DFT results

Task: estimate the GGA-PBE result for ScNi₄Zn₈ (space group I4/mmm).
Answer: maximum atom-resolved spin moment 0.000 μ_B

Task: estimate the PBE+U result for Ba₂CoVO₆ (space group P-3m1).
Answer: maximum atom-resolved spin moment 0.000 μ_B

Q: What does LDA+U give for a sheet of CrAsS4 (+1.5% biaxial strain in its plane) (remark: not the ground state)?
A: The maximum atom-resolved spin moment is 3.110 μ_B.

Task: estimate the PBE+D3(BJ) result for WTi₂ReS₈ (space group P-6m2) (under biaxial strain of +1.6% in the (0001) plane, other dimensions fixed) (remark: doubtful: the cells may be in different spin or electronic states, so their differences needn't come from the stated change).
Answer: maximum atom-resolved spin moment 0.050 μ_B and energy difference ΔE with respect to the unstrained lattice 5.619 meV atom⁻¹

Q: What does PBE+U give for K₂NaCr₃F₁₂ (space group R-3m)?
A: The maximum atom-resolved spin moment is 2.900 μ_B.

Q: What does GGA-PBEsol give for Sc₂BiFeO₆ (space group R3) (biaxial ε_∥ = +1.5%, (11-20) plane)?
A: The maximum atom-resolved spin moment is 3.931 μ_B, the energy difference ΔE with respect to the unstrained lattice is 3.217 meV atom⁻¹ and the average of the two in-plane principal stresses (tension taken as positive) is 3.035 GPa.

Task: estimate the GGA-PBEsol result for NaLaMn2O6 (space group P4/mmm) (-1.6% uniaxial strain along [110]) (remark: not the ground state).
Answer: maximum atom-resolved spin moment 2.620 μ_B, energy difference ΔE with respect to the unstrained lattice 2.483 meV atom⁻¹ and uniaxial stress (tension positive) -4.434 GPa

Q: What does r²SCAN give for NaMn4F13 (space group I-4)?
A: The maximum atom-resolved spin moment is 3.790 μ_B.